Calculated properties

| Crystal | Space group | Method | Remark | Result |
|---|---|---|---|---|
| SnB2S4 | #66 | r2SCAN+SOC | - | ratio of a-axis electrical conductivity to relaxation time at 900 K without doping 0.00014 ×10¹⁸ per Ω m s; b-axis electrical conductivity per relaxation time σ/τ of the undoped material at 900 K 4.8e-05 ×10¹⁸ per Ω m s; undoped electrical conductivity over relaxation time along the c axis at 900 K 0.00024 ×10¹⁸ per Ω m s |
| PbTe2 | Pa-3 | r2SCAN+SOC | The undoped crystal's own electrons and holes change the coefficient by 10 μV/K or more up to 10¹⁹ per cm³ at 300 K, up to 10¹⁹ at 600 K and up to 10²⁰ at 900 K, and the second set's often at heavier doping and lower temperature too. Those values hang on the gap, and on giving electrons and holes the same relaxation time. r2SCAN can close a real gap. HSE06 gives these bands no gap | 300 K conductivity-to-relaxation-time ratio (undoped) 0.65 ×10¹⁸ per Ω m s; 600 K conductivity-to-relaxation-time ratio (undoped) 2.8 ×10¹⁸ per Ω m s; 900 K conductivity-to-relaxation-time ratio (undoped) 5.9 ×10¹⁸ per Ω m s |
| tetragonal CsAuI3 perovskite | I4/mmm | r2SCAN+SOC | The undoped crystal's own electrons and holes change the coefficient by 10 μV/K or more up to 10¹⁹ per cm³ at 600 K and up to 10¹⁹ at 900 K, and the second set's often at heavier doping and lower temperature too. Those values, of which some even have their sign reversed, hang on the gap, and on giving electrons and holes the same relaxation time. r2SCAN usually makes a gap too narrow. HSE06 gives these bands a gap of 0.73 eV | ratio of a-axis electrical conductivity to relaxation time at 300 K without doping 0.00091 ×10¹⁸ per Ω m s; ratio of a-axis electrical conductivity to relaxation time at 600 K without doping 0.25 ×10¹⁸ per Ω m s; ratio of a-axis electrical conductivity to relaxation time at 900 K without doping 1.9 ×10¹⁸ per Ω m s; undoped electrical conductivity over relaxation time along the c axis at 300 K 2.2e-05 ×10¹⁸ per Ω m s; undoped electrical conductivity over relaxation time along the c axis at 600 K 0.0061 ×10¹⁸ per Ω m s; undoped electrical conductivity over relaxation time along the c axis at 900 K 0.054 ×10¹⁸ per Ω m s |
| Rb2S3 | #36 | r2SCAN+SOC | - | 900 K conductivity-to-relaxation-time ratio (undoped) 0.00068 ×10¹⁸ per Ω m s |